Simulation summary

| Formula | Space group | Case | Functional | Atomic volume [Å³ per atom] |
|---|---|---|---|---|
| Sc2Bi2O | #123 | under an applied pressure of 8 GPa | DFT (PBEsol) | 19.7 |